Simulation summary

- PuCm2O6 in P-3m1: r2SCAN+U size of the spin moment per plutonium atom with spin-orbit interaction included 2.85 μ_B, abs(ms) on Cm (SOC) 5.90 μ_B, size of the spin moment per oxygen atom with spin-orbit interaction included 0.09 μ_B, net spin moment with SOC 15.54 μB per formula unit
- triclinic VK2Te3 in P-1, triclinic: r2SCAN+rVV10 size of the spin moment per vanadium atom with spin-orbit interaction included 0.89 μ_B
- cubic AlNiCoHf in F-43m, cubic: r2SCAN size of the spin moment per cobalt atom with spin-orbit interaction included 1.44 μ_B, size of the spin moment per nickel atom with spin-orbit interaction included 0.64 μ_B, net spin moment with SOC 1.98 μB per formula unit
- NiAu2 in I4/mmm: r2SCAN size of the spin moment per nickel atom with spin-orbit interaction included 0.72 μ_B
- monoclinic TaMn2Li3S6 in C2/m, monoclinic: r2SCAN size of the spin moment per manganese atom with spin-orbit interaction included 4.28 μ_B
- orthorhombic HfCrCuS4 in Imma, orthorhombic: r2SCAN size of the spin moment per chromium atom with spin-orbit interaction included 2.76 μ_B
- VI2Br in Amm2: r2SCAN+U+rVV10 size of the spin moment per vanadium atom with spin-orbit interaction included 1.86 μ_B
- tetragonal Al4IrNpSi2 in P4/mmm, tetragonal: r2SCAN size of the spin moment per neptunium atom with spin-orbit interaction included 3.60 μ_B
- rhombohedral U3LiK3S8 in R-3m, rhombohedral: r2SCAN+rVV10 size of the spin moment per uranium atom with spin-orbit interaction included 1.77 μ_B, net spin moment with SOC 5.67 μB per formula unit
- triclinic GaHgF6 in P-1, triclinic: r2SCAN size of the spin moment per mercury atom with spin-orbit interaction included 0.33 μ_B, net spin moment with SOC 0.96 μB per formula unit
- orthorhombic MnRbFr2O4 in Imm2, orthorhombic: r2SCAN+U size of the spin moment per manganese atom with spin-orbit interaction included 1.55 μ_B
- tetragonal Al4MnHgSe8 in P-4, tetragonal: r2SCAN+rVV10 size of the spin moment per manganese atom with spin-orbit interaction included 4.32 μ_B